{"formula": "amorphous SiO2 of low density", "case": "one Ar atom, at one cell's bottleneck, in a ring of 8 Si and 8 O atoms, centred 2.36 Å from the nearest atom of the undisturbed glass, closest contact Ar to O 2.73 Å, at the transition state", "xc": "r2SCAN+rVV10", "remark": "the glass is a bond-switching model", "Bader charge of Ar [e]": 0.00, "largest displacement of an atom of the glass [Å]": 0.41, "strain energy of the glass [eV]": 0.34}